Simulation summary

Task: estimate the r²SCAN result for the (10$\bar{1}$2) face of ordered Hf$_{0.5}$Ti$_{0.5}$B$_{2}$ [#191].
Answer: molecular H$_{2}$O adsorption energy (DFT, r2SCAN) -0.88 eV

Q: What does r²SCAN give for the (102) surface of stannite SnHgCu2Te4?
A: The molecular H$_{2}$O adsorption energy (DFT, r2SCAN) is -0.67 eV.

Q: What does r²SCAN give for the (1 1 2) face of permingeatite (Cu$_{3}$SbSe$_{4}$)?
A: The molecular H$_{2}$O adsorption energy (DFT, r2SCAN) is -0.29 eV.

Q: What does r²SCAN give for the (1 1 0) face of CsCl-type FeTi?
A: The molecular H$_{2}$O adsorption energy (DFT, r2SCAN) is -0.79 eV.

Q: What does r²SCAN give for the (0 1 0) face of HfNbNi$_{6}$ [#25]?
A: The molecular H$_{2}$O adsorption energy (DFT, r2SCAN) is -1.03 eV.

Q: What does r²SCAN give for the (11$\bar{2}$1) face of C40 vanadium disilicide [#181]?
A: The molecular H$_{2}$O adsorption energy (DFT, r2SCAN) is -0.90 eV.

Task: estimate the r²SCAN result for the (2 0 $\bar{1}$) face of In$_{5}$Se [#12].
Answer: molecular H$_{2}$O adsorption energy (DFT, r2SCAN) -0.34 eV

Q: What does r²SCAN give for the (1 1 2) face of B$_{4}$Co$_{2}$V [#71]?
A: The molecular H$_{2}$O adsorption energy (DFT, r2SCAN) is -0.74 eV.

Q: What does r²SCAN give for the (0 2 1) face of ZrGe$_{2}$ (zirconium digermanide) [#63]?
A: The molecular H$_{2}$O adsorption energy (DFT, r2SCAN) is -0.62 eV.

Q: What does r²SCAN give for the (110) surface of BeGeSb2 [I-42d]?
A: The molecular H$_{2}$O adsorption energy (DFT, r2SCAN) is -1.10 eV.

Q: What does r²SCAN give for the (0001) face of Ga$_{3}$Hf$_{3}$Sb$_{3}$Ti$_{7}$ [#189]?
A: The molecular H$_{2}$O adsorption energy (DFT, r2SCAN) is -0.98 eV.

Q: What does r²SCAN give for the (1 1 1) face of Cu$_{3}$Ni [#221]?
A: The molecular H$_{2}$O adsorption energy (DFT, r2SCAN) is -0.44 eV.